Simulation summary

* rock salt Al0.75Sc0.25N with Zn on 8.33% of the cation sites and O on 8.33% of the anion sites, stress-free, one quasi-random Al32Sc12Zn4N44O4 cell: r2SCAN+rVV10 (remark: this method missed its lab check) relative energy with respect to the wurtzite phase 178.9 meV per formula unit
* AlN:Sc (layered hexagonal, planarity enforced, 25% of cation sites, adjacent (0001) planes filled sequentially), Al<sub>36</sub>Sc<sub>12</sub>N<sub>48</sub> periodic cell, no epitaxial constraint, relaxed lattice: r2SCAN meta-GGA (remark: not checked against measurements) relative energy with respect to the wurtzite phase 141.2 meV per formula unit
* Mg-Nb co-doped h-BN-like GaN (4.17% Mg, 2.08% Nb of cation sites), constrained to be planar, fully relaxed Ga<sub>45</sub>Mg<sub>2</sub>NbN<sub>48</sub> supercell, one special quasi-random structure: HSE06 on r2SCAN+rVV10 geometries (remark: not checked against measurements) relative energy with respect to the wurtzite phase 432.2 meV per formula unit
* rock-salt AlN doped with 16.7 at.% B (cation basis), fully relaxed Al<sub>40</sub>B<sub>8</sub>N<sub>48</sub> supercell, one special quasi-random structure: r2SCAN meta-GGA (remark: the same calculation in r2SCAN+rVV10 missed its lab check) relative energy with respect to the wurtzite phase 438.0 meV per formula unit
* cubic rocksalt (B1) AlN with zinc and hafnium substituting 4.17% and 4.17% of the cations, respectively, fully relaxed Al<sub>44</sub>Zn<sub>2</sub>Hf<sub>2</sub>N<sub>48</sub> supercell, one special quasi-random structure: r2SCAN meta-GGA (remark: the same calculation in r2SCAN+rVV10 missed its lab check) relative energy with respect to the wurtzite phase 351.2 meV per formula unit
* Li-Ti codoped zincblende AlN with 4.17% and 8.33% of the cations replaced, respectively, fully relaxed Al<sub>42</sub>Ti<sub>4</sub>Li<sub>2</sub>N<sub>48</sub> supercell, one special quasi-random structure: DFT-LDA (remark: not checked against measurements) relative energy with respect to the wurtzite phase 79.1 meV per formula unit
* zinc blende ZnO with Na on 16.7% of the cation sites and Al on 16.7% of the cation sites, stress-free, one quasi-random Zn32Na8Al8O48 cell: DFT-LDA (remark: not checked against measurements) relative energy with respect to the wurtzite phase -1.5 meV per formula unit
* zinc blende GaN doped with 4.17% Sb on the cation sites, fully relaxed Ga<sub>46</sub>Sb<sub>2</sub>N<sub>48</sub> supercell, one special quasi-random structure: r2SCAN+rVV10 (remark: not checked against measurements) relative energy with respect to the wurtzite phase 19.2 meV per formula unit
* Lu-doped layered hexagonal GaN (16.7% of cation sites, layers held flat), fully relaxed Ga<sub>40</sub>Lu<sub>8</sub>N<sub>48</sub> supercell, one special quasi-random structure: DFT (PBEsol) (remark: not checked against measurements) relative energy with respect to the wurtzite phase 329.8 meV per formula unit
* Zn-W codoped zincblende AlN with 25% and 8.33% of the cations replaced, respectively, fully relaxed Al<sub>32</sub>Zn<sub>12</sub>W<sub>4</sub>N<sub>48</sub> supercell, one special quasi-random structure: HSE06 on r2SCAN+rVV10 geometries (remark: not checked against measurements) relative energy with respect to the wurtzite phase -28.4 meV per formula unit
* planar-constrained hexagonal h-Al<sub>0.67</sub>Sc<sub>0.33</sub>N doped with Si on 6.25% of cation sites and charge-balanced by 2.08% cation vacancies, fully relaxed Al<sub>28</sub>Sc<sub>16</sub>Si<sub>3</sub>N<sub>48</sub> supercell, one special quasi-random structure: DFT (PBEsol) (remark: not checked against measurements) relative energy with respect to the wurtzite phase 71.9 meV per formula unit
* layered hexagonal (held flat) GaN with Sc on 12.5% of the cation sites, stress-free, one quasi-random Ga42Sc6N48 cell: HSE06 on r2SCAN+rVV10 geometries (remark: not checked against measurements) relative energy with respect to the wurtzite phase 378.0 meV per formula unit